Calculated properties

Compound & System & Functional & Remark & Calculated lowest direct bandgap [eV] \\
\hline
Bi$_{2}$Se$_{2}$Te & 2D form, bilayer, parallel stacking, Se over Bi & HSE06@PBE & - & 1.339 \\
WSeTe & 2D form, double layer, 180° relative rotation, Te facing a hollow of the other layer & HSE06 & - & 1.405 \\
PtSe2 & sheet, two layers, parallel, Se over Pt & HSE06@PBE & - & 1.696 \\
MoSTe & 2D form, double layer, 180° relative rotation, S facing a hollow of the other layer & PBE+D3(BJ) & doubtful: the gap is so narrow that the bands may be crossed or inverted & 0.442 \\
InTe & sheet, two layers, turned 180°, Te over In & r2SCAN+D3(BJ) & - & 1.486 \\
WSSe & sheet & PBE & - & 1.823 \\
BiSbSTe$_{2}$ & 2D form, bilayer, parallel stacking, Te over Sb & PBE+D3(BJ) & - & 0.657 \\
MoSe$_{2}$ & 2D form, bilayer, parallel stacking, Se over Se & HSE06@PBE & - & 2.099 \\
Ga$_{2}$SeS & 2D form, bilayer, parallel stacking, S above a hollow site & PBE+D3(BJ) & - & 1.716 \\
CdI$_{2}$ & 2D form & PBE+D3(BJ) & - & 2.657 \\
MoS$_{2}$ & 2D form, bilayer, parallel stacking, S above a hollow site & r2SCAN+rVV10 & - & 1.817 \\
Sb$_{2}$SeTe$_{2}$ & 2D form, bilayer, one layer rotated by 180°, Se directly above Sb & LDA & - & 0.430 \\